Computed values

reaction Ti(N(CH3)2)4(g) + Al(CH3)3(g) → TiAl(s) + 4 HCN(g) + 1/2 H2(g) + 7 CH4(g) | rev-vdW-DF2 (remark: this method missed its lab check, putting depositions too far uphill) | reaction energy from total electronic energies 4.20 eV | ΔG_rxn (200 °C, each gas at 1 bar) -2.56 eV | ΔG_rxn (300 °C, each gas at 1 bar) -3.81 eV | ΔG_rxn (400 °C, each gas at 1 bar) -5.05 eV